DFT results

Within WC, rhombohedral BaCrF6 (R-3m) (under an applied pressure of 12 GPa) is found to have a density of states within about 0.2 eV of the Fermi level of 0.858 states/eV per atom, a spin polarisation near the Fermi level of 100 % and a largest spin moment on one atom of 1.841 μB. orthorhombic Ga4PAsSb2 (Pmm2) (under uniaxial strain of +1.5% in the [010] direction) was studied in DFT (PBEsol), where its energy relative to the unstrained cell equals 1.597 meV/atom and its uniaxial stress, positive in tension equals 1.397 GPa. Lu2Mn3Fe (R-3m) was studied in DFT (PBEsol), where its net moment equals 0.45 μB per atom. Within DFT (PBEsol), tetragonal VIn2F4 (I4/mmm) is found to have an elastic constant C44 of -2.06 GPa and a largest spin moment on one atom of 1.531 μB. Within SCAN+rVV10, trigonal K2BaMnBr6 (P-3m1) is found to have a largest spin moment on one atom of 4.513 μB. Within PET-OMAD-S (machine-learned potential), tetragonal SrPd2SiAs (I4mm) is found to have an energy of formation of -0.83 eV per atom. Y3Sc2InN6 (C2/m) (+2.4% uniaxial strain along [010]) was studied in r2SCAN meta-GGA, where its lowest optical phonon at the zone centre (negative if imaginary) equals -119.5 cm⁻¹. Within optB88-vdW, rock-salt indium arsenide (under uniaxial strain of -4.5% in the [110] direction, other dimensions fixed) is found to have a lowest optical phonon at the zone centre (negative if imaginary) of 95.75 cm⁻¹.